Formula & Symmetry & System & Method & Calculated minimum direct band gap [eV] & measured \\
\hline
hexagonal La2O3 & - & - & GW (G0W0@PBE) & 5.508 & La2O3 (C-form, Ia-3): optical gap 5.6 eV (film, onset of strong absorption, UV absorption edge) \\
Al4P3As & P-4m2 & +2.25% biaxial strain in the (001) plane, other dimensions held & GW (G0W0@PBEsol) & 2.091 & - \\
Zn5HgTe6 & P3m1 & - & DFT-HSE06 & 1.542 & - \\
Zn2GaAl3O8 & Cm & - & PBEsol+D3(BJ) & 2.124 & - \\